crystal  symmetry  system  theory  result
HfTi3C4  Cmmm  -  r2SCAN  formation energy -1.0 eV atom⁻¹
Sm16Zn7GaSb32  I-42m  -  r2SCAN+rVV10  bulk modulus K 66 GPa
TbVO3  Pnma  -  r2SCAN+U  bulk modulus K 200 GPa
Sn23Ge8RuTe32  Cm  -  r2SCAN+rVV10  volume per atom 31 Å^3/atom
Mn5Co  Cmmm  -  r2SCAN  volume per atom 14 Å^3/atom
FeSb3C8N8H20F24  P1  element: Fe  r2SCAN+rVV10  site-to-site spread in ⁵⁷Fe isomer shift (δ_max − δ_min) 0.00 mm/s; ΔEQ(⁵⁷Fe) 0.04 mm/s
2H-MoSe2  -  -  rev-vdW-DF2  volume per atom 21 Å^3/atom
NbMo3  Fm-3m  -  r2SCAN  bulk modulus K 249 GPa
SrPd2Ag3(10-11) surface  P6/mmm  -  r2SCAN  work function Φ 3.9 eV
cubic perovskite BaNbO3  Pm-3m  (310) surface  r2SCAN  surface energy σ 1.5 J/m2
LaIr2B2C  I4/mmm  -  r2SCAN  G 79 GPa; Young's modulus 213 GPa
Cs3ZnBr5  I4/mcm  -  derived from HSE06, and from the study of self-trapping (r2SCAN+rVV10, with the carrier's self-interaction removed), with any spin-orbit correction  calculated conduction band minimum relative to the small hole polaron level, with any spin-orbit correction to Eg 2.97 eV
CdZnSe2  R3m  -  r2SCAN+rVV10  volume per atom 25 Å^3/atom
2H-MoS2  -  -  r2SCAN+D4  energy barrier for interlayer sliding 2.20 meV/Å^2
alpha-SrSiO3  C2/c  (100) surface  r2SCAN  semi-local DFT ionization potential (IP) 5.85 eV; semi-local DFT electron affinity (EA) 0.52 eV
Gd8Ga7BO24  P-1  -  r2SCAN  volume per atom 11 Å^3/atom
CaMnFeGe2  I-4m2  -  r2SCAN  G 46 GPa; Young's modulus 116 GPa
Zr3CuO  Cmcm  -  r2SCAN+rVV10  elongation of the crystal's equilibrium form 1.04; flatness of the Wulff construction 1.07; Wulff area ratio A_{hkl}/A_total for the dominant form 23 %; weighted surface energy of the Wulff shape 2.022 J/m2; formation energy of a 5 nm nanoparticle -1.045 eV atom⁻¹; sphericity of the Wulff shape 0.95
Mn5Al  Cmmm  compare: mixture  PBEsol  PBEsol band gap 0.00 eV
U2Ir  C2/m  -  r2SCAN  G 45 GPa; Young's modulus 122 GPa
Mg16Ga7AlP8N32(100) surface  Cm  -  r2SCAN  surface energy σ 1.6 J/m2
Dy2SeS  R3m  -  r2SCAN+rVV10  formation energy -2.2 eV atom⁻¹
BaMgTe2  Pnma  -  r2SCAN  formation energy -1.5 eV atom⁻¹
Ca2Pd4As3  P-62m  (0001) surface  r2SCAN  surface energy σ 1.0 J/m2